wurtzite GaN, Si(Ga)–Li(Ga), charge 0, spin 1/2, about Cs symmetry, nucleus: Li with 3 N at 1.95 to 2.02 Å, part of the defect, 2.47 Å from the atom with the most spin by DD-PBE0 on HSE06 geometries -> isotropic ⁷Li hyperfine coupling a -6.20 MHz, axial ⁷Li hyperfine coupling b (A∥ = a + 2b) 2.30 MHz, quadrupole coupling eQVzz/h of ⁷Li -0.37 MHz, net spin on the atom (in its Voronoi cell) 0.019 electrons